compound; system; theory; remark; result
Pt(111)-electrode/monoclinic HfO2(010)/Pt(111)-electrode structure; "Hf atom (bonded to 7 O at 2.03 to 2.57 Å; bonded to the added O; 2.9 Å into the monoclinic HfO2(010) from the electrode's outer plane) at interstitial O (1.9 Å into the monoclinic HfO2(010) from the electrode's outer plane) in a stack"; LAK ΔSCF on r2SCAN geometries; "atoms' shifts narrowly missed their lab check; one small model of the interface; the shift's zero is unsure by a few tenths of an eV; the frozen core made Hf's shifts 21% too large in test molecules"; Hf 4f core-level shift relative to the mean binding energy 3 to 5.5 Å from the metal in defect-free monoclinic HfO2(010) -0.51 eV
amorphous HfO2/amorphous InGaZnO4 heterostructure; "Hf atom (bonded to 6 O at 2.03 to 2.22 Å; bonded to the added O; 0.6 Å into the amorphous HfO2 from the interface) at interstitial O (charge -2; 1.1 Å into the amorphous InGaZnO4 from the interface) in a stack"; r2SCAN ΔSCF on HSE06 geometries; "atoms' shifts narrowly missed their lab check; one small model of the interface; includes a wider rearrangement of the stack; atoms move off their sites; the frozen core made Hf's shifts 21% too large in test molecules"; Hf 4f core-level shift with respect to the mean binding energy in the interior of a-HfO2 without the defect -0.48 eV
non-crystalline HfO2 on top of a single WS2 monolayer; "Hf atom (bonded to 6 O at 1.95 to 2.68 Å; 2.5 Å from the defect's centre; 2.5 Å into the amorphous HfO2 from the interface) at an O vacancy (charge +2; 1.1 Å into the amorphous HfO2 from the interface) in a stack"; PBEsol ΔSCF on HSE06+D3(BJ) geometries; "atoms' shifts narrowly missed their lab check; one small model of the interface; atoms move off their sites; the defect has rebonded away from its first site; the frozen core made Hf's shifts 21% too large in test molecules"; "Hf 4f core-level shift with respect to the mean binding energy in the interior of a-HfO2 without the defect 0.03 eV; ΔE_init(Hf 4f) relative to the mean binding energy inside defect-free a-HfO2 0.04 eV; final-state shift ΔEFS(Hf 4f) vs. the mean line inside a-HfO2 without the defect -0.01 eV"
amorphous HfO2/amorphous In3GaZn2O8 heterostructure; "Hf atom (bonded to 6 O at 2.02 to 2.47 Å and 1 H at 2.33 Å; bonded to the added H; 4.5 Å into the amorphous HfO2 from the interface) at interstitial H (charge +1; 5.6 Å into the amorphous HfO2 from the interface) in a stack"; HSE06 ΔSCF; "atoms' shifts narrowly missed their lab check; one small model of the interface; the frozen core made Hf's shifts 21% too large in test molecules"; defect-induced shift in the Hf 4f binding energy of the same atom 0.50 eV
amorphous HfO2/amorphous In2O3 heterostructure; "Hf atom (bonded to 6 O at 1.94 to 2.22 Å; 2.4 Å from the defect's centre; 0.7 Å into the amorphous HfO2 from the interface) at an O vacancy (charge +2; 1.3 Å into the amorphous In2O3 from the interface) in a stack"; PBEsol ΔSCF on HSE06 geometries; "atoms' shifts narrowly missed their lab check; one small model of the interface; includes a wider rearrangement of the stack; the frozen core made Hf's shifts 21% too large in test molecules"; "defect-induced shift in the Hf 4f binding energy of the same atom 0.07 eV; Hf 4f binding-energy shift excluding final-state screening, vs. the same atom with no defect 0.03 eV; Hf 4f ΔBE, final-state part (with defect minus without, same atom) 0.04 eV"
m-HfO2; Li–C complex (Li(i)–C(O)), charge -1, on the O site with 4 Hf at 2.14 to 2.25 Å, atom: Hf with 6 O at 2.11 to 2.31 Å, 1 C at 2.13 Å and 1 Li at 2.40 Å, 2.1 Å from the defect; HSE06 ΔSCF on r2SCAN geometries; "such values missed their lab check, which had only other elements; the frozen core may make Hf's shifts 10 to 20% too large"; Hf 4f binding energy shift with respect to the pristine bulk -1.27 eV
amorphous HfO2/amorphous SiO2 heterostructure; "Hf atom (bonded to 7 O at 2.04 to 2.29 Å; bonded to the added O; 3.1 Å into the amorphous HfO2 from the interface) at interstitial O (charge -2; 1.1 Å into the amorphous HfO2 from the interface) in a stack"; r2SCAN ΔSCF on HSE06 geometries; "atoms' shifts narrowly missed their lab check; one small model of the interface; the frozen core made Hf's shifts 21% too large in test molecules"; Hf 4f core-level shift with respect to the mean binding energy in the interior of a-HfO2 without the defect -0.19 eV
Hf0.5Zr0.5O2 (orthorhombic, (100) orientation) on SiO2 (amorphous); "Hf atom (bonded to 6 O at 2.06 to 2.30 Å; 2.1 Å from the defect's centre; 4.0 Å into the orthorhombic Hf0.5Zr0.5O2 from the interface) at an O vacancy (charge -2; 4.5 Å into the orthorhombic Hf0.5Zr0.5O2 from the interface) in a stack"; HSE06 ΔSCF; "atoms' shifts narrowly missed their lab check; one small model of the interface; the alloy is an ordered stand-in; the frozen core made Hf's shifts 21% too large in test molecules"; defect-induced shift in the Hf 4f binding energy of the same atom -1.03 eV